DFT results

compound; space group; functional; remark; result
La2PdCu3; Imm2; r²SCAN; -; "density 7.54 g/cm³; energy above competing phases 12 meV/atom; cohesive energy 4.32 eV/atom; states at Fermi level 0.75 per eV per atom"
monoclinic CdBiO2Cl; P21/m; r²SCAN; -; electronic permittivity 4.43
Sc6NpO12; R-3; Boltzmann equation in r2SCAN; without scattering by spins; "ratio of the best direction's lattice thermal conductivity to the worst's at 300 K by the Boltzmann equation in r2SCAN 1.21; lattice thermal conductivity in its worst direction at 300 K by the Boltzmann equation in r2SCAN 5.99 W/(m K); mean lattice thermal conductivity at 300 K by the Boltzmann equation in r2SCAN 6.41 W/(m K); mean lattice thermal conductivity in r2SCAN at 300 K in grains of 50 nm 3.6 W/(m K)"
Ni12Ga3Sn; Im-3m; r²SCAN; -; "largest atomic moment 0.33 μB; magnetisation 0.21 T; size of the spin polarisation at Fermi level 66 %; lead of parallel spins over the best other order 21 meV per magnetic atom"
orthorhombic magnesium tin nitride; -; Boltzmann equation in the hybrid HSE06; -; "share of the lattice thermal conductivity that is tunnelling between modes at 300 K by the Boltzmann equation in HSE06 0.20 %; ratio of the best direction's lattice thermal conductivity to the worst's at 300 K by the Boltzmann equation in HSE06 1.09; lattice thermal conductivity in its worst direction at 300 K by the Boltzmann equation in HSE06 44.91 W/(m K); mean width of the phonons, as a share of their frequency, at 300 K by the Boltzmann equation in HSE06 0.36 %; mean lattice thermal conductivity in HSE06 at 300 K 46.7 W/(m K)"
tetragonal Pt2NiFe; P4/mmm; r²SCAN; -; net moment 1.29 μB per atom
(001)-oriented tetragonal Ag2CaO4 surface; I41/a; r2SCAN+rVV10; -; surface energy 1.63 J/m²
monoclinic hexaindium heptasulfide; P21/m; r²SCAN; -; "density 4.98 g/cm³; energy above competing phases 23 meV/atom; cohesive energy 3.40 eV/atom"